tetragonal CHf₂In₂Ti₄ (No. 139), (101) facet, 9.8 Å thick film by GGA-PBEsol => DOS within ~0.2 eV of E_F 1.266 states/eV per atom
tetragonal PbYb (No. 123), (101) facet, 8.3 Å thick film by GGA-PBEsol (remark: doubtful) => DOS within ~0.2 eV of E_F 1.898 states/eV per atom
tetragonal Al₈In (No. 139) by TASK => DOS within ~0.2 eV of E_F 0.351 states/eV per atom
AuBi, (110)-oriented slab, ~10 Å thick, outermost Au replaced by Ag by optB88-vdW => DOS within ~0.2 eV of E_F 0.588 states/eV per atom
monoclinic CoPd₂ (No. 12), (100) facet, 14.5 Å thick film by GGA-PBEsol => DOS within ~0.2 eV of E_F 0.991 states/eV per atom, DOS spin polarization near E_F -69.06 %, maximum site-projected spin moment 2.107 μB
tetragonal TaV₂W₃ (No. 123), (101) facet, 11.8 Å thick film by GGA-PBEsol => DOS within ~0.2 eV of E_F 0.865 states/eV per atom
triclinic Ni₁₃V₂ (No. 2), (100) facet, 8.5 Å thick film by HSE => DOS within ~0.2 eV of E_F 0.482 states/eV per atom
tetragonal CoRh₂Sn (No. 139) by WC => DOS within ~0.2 eV of E_F 1.013 states/eV per atom, Fermi velocity averaged over the Fermi surface 2.661 10⁵ m/s, DOS spin polarization near E_F -48.14 %, maximum site-projected spin moment 1.715 μB